Calculated properties

compound; system; method; remark; O 1s binding energy shift in the initial-state approximation, relative to the O mean in the pristine film [eV]; ΔE_B(O 1s, initial state) with respect to the same site in the defect-free cell [eV]
melt-quenched amorphous InGaZnO4 (quench rate 3 K/ps); "O atom (bonded to 1 In, 1 Ga and 2 Zn; to 1 In and 3 Zn without the defect; 3.42 Å from the defect) at interstitial H (charge -1; as a hydroxyl; nearest metals Zn at 2.5 Å, Zn at 2.6 Å, Ga at 2.7 Å, Zn at 2.8 Å and Ga at 3.2 Å)"; r2SCAN; "not checked against measurements; a learned potential made the glass; metals trap two of the electrons, and in HSE06 such forms are almost never as stable as charge +1; includes a lasting rearrangement of the glass; without the cell's charged background, about 0.2 eV higher per unit of positive charge; with the core hole its sign may differ"; -0.20; 0.00